Y2MgGa2 (P4/mbm) by r²SCAN -> width of the hyperbolic range of photon energy 0.00 eV, chroma C* 2, lightness L* 74, least plasma energy over polarisations 2.85 eV, plasmonic quality −ε1/ε2 at 800 nm 0.22, reflectance at 800 nm 51 %
LuS$_3$ (Cmcm, no. 63) by r2SCAN+rVV10 -> width of the hyperbolic range of photon energy 2.68 eV, yellowness b* 8, least plasma energy over polarisations 0.40 eV, plasmonic quality −ε1/ε2 at 633 nm 3.61
Mg$_5$HgGa$_3$Al (R3m, no. 160) by r²SCAN -> width of the hyperbolic range of photon energy 0.00 eV, chroma C* 8, lightness L* 89, redness a* 8, yellowness b* 1, least plasma energy over polarisations 8.50 eV
PtGe$_2$ (platinum digermanide) (Fm$\bar{3}$m, no. 225) by r²SCAN -> width of the hyperbolic range of photon energy 0.00 eV, chroma C* 4, lightness L* 78, redness a* -2, yellowness b* -4, least plasma energy over polarisations 6.23 eV
Li$_2$In$_3$ (P4/m, no. 83) by r²SCAN -> width of the hyperbolic range of photon energy 0.00 eV, chroma C* 1, lightness L* 91, redness a* 0.00, yellowness b* 1, least plasma energy over polarisations 6.59 eV
BaPb$_2$Sb$_2$ (R$\bar{3}$m, no. 166) by r2SCAN+rVV10 -> width of the hyperbolic range of photon energy 0.00 eV, chroma C* 6, lightness L* 77, redness a* 0.00, yellowness b* -6, share of sunlight that a flat surface absorbs 51 %
Li$_2$MgIr (P$\bar{4}$3m, no. 215) by r²SCAN -> width of the hyperbolic range of photon energy 0.00 eV, chroma C* 4, lightness L* 84, redness a* 2, yellowness b* 4, least plasma energy over polarisations 5.25 eV
SrHgTl2 (Cmcm) by r²SCAN -> width of the hyperbolic range of photon energy 0.00 eV, chroma C* 9, lightness L* 87, redness a* -3, yellowness b* 8, least plasma energy over polarisations 2.60 eV